Computed values

formula	symmetry	case	method	remark	result
ErPtSb	P42/mmc	-	r2SCAN+SOC	doubtful: it includes the strain energy of another functional's geometry	E − E(F$\bar{4}$3m ordering) 407.9 meV per atom
Co$_6$NiTa$_2$Ti$_2$	P3m1, No. 156	-	LDA	doubtful: it includes the strain energy of another functional's geometry	E$_f$ -0.3 eV atom⁻¹
Ir8Li3MgGe4	I4/mmm	-	r2SCAN+SOC	-	E$_f$ -0.2 eV atom⁻¹
AgLaSe$_2$	R$\bar{3}$m, No. 166	-	MACE-MPA-0 (machine-learned potential)	without LO-TO splitting	maximum zone-center phonon frequency (no LO-TO splitting) 146 cm⁻¹
Rb2PdPtO4	Amm2	(100) plane strained biaxially by +2.4%, remaining dimensions unchanged	SevenNet-0 (machine-learned potential)	-	strain energy 4.397 meV per atom; mean biaxial stress (tension positive) 1.202 GPa
FeCoSi	Pnma	+2.4% biaxial strain in the (010) plane, other dimensions held	r²SCAN	-	DOS near E$_F$ (about ±0.4 eV) 0.691 states/eV per atom; spin polarization around the Fermi energy -46.86 %; max. atomic spin moment m$_s$ 2.437 Bohr magnetons
TiNi$_3$Ge$_2$	P6$_3$/mmc, No. 194	-2.4% uniaxial strain along [0001], other dimensions held	PBEsol	-	calculated energy band gap 0.0 eV
Sc3SnP2	P63/mmc	-	HISS	-	DOS near E$_F$ (about ±0.4 eV) 0.209 states/eV per atom; shear modulus (VRH average) 61.64 GPa; E$_{VRH}$ 151.0 GPa; C$_{11}$ 162.1 GPa; C$_{12}$ 48.55 GPa; C$_{13}$ 57.43 GPa